[r2SCAN] Ga3Pd4Si in R3, No. 146: volume-specific absorption cross-section σ_abs/V of a small sphere in H₂O (400–700 nm) = 13 μm²/μm³, volume-specific absorption cross-section σ_abs/V of a small sphere in H₂O (700–1350 nm) = 4.8 μm²/μm³
[r2SCAN] VCr3 in Immm: minimum Cr–Cr interatomic distance = 2.55 Å, first-neighbor distance r(V–Cr) = 2.55 Å